Compound & Symmetry & System & Functional & Remark & (-2/-3) CTL above the VBM [eV] & (-2/-3) CTL below the CBM [eV] \\
\hline
wurtzite AlN & P63mc & Be on Al's site next to a vacancy of Al, net spin 0 μB at charge -2 and 1 μB at charge -3 & r2SCAN meta-GGA & the spin is unsure; may be a broken-symmetry spin state; the pair isn't bound at some charges; this method missed its lab check & 2.35 & 2.56 \\